Formula, Space group, System, Theory, Remark, Result
niobium boride (Nb3B4), C2/m, "selenium replacing boron (9-fold site), site fraction 1/20", r2SCAN-L, doubtful: it includes the strain energy of another functional's geometry, ΔE_sub 4.97 eV
LaRuSbO6(11-20) slab, P312, 10.5-Å-thick slab, PBEsol, -, net spin moment 0.11 μB/atom
Y4RuCu3 intermetallic, P4/mmm, "(110)-oriented surface, 4.8-Å-thick slab", BEEF-vdW, -, workfunction 3.31 eV
Ir2GeB2, I4/mmm, -, r2SCAN, -, a-axis lattice constant 3.158 Å; c-axis lattice parameter 11.74 Å; volumetric mass density 13.58 g/cm³; average nearest-neighbour interatomic distance 2.269 Å; mean Ge–neighbor distance (8 nearest neighbors) 2.660 Å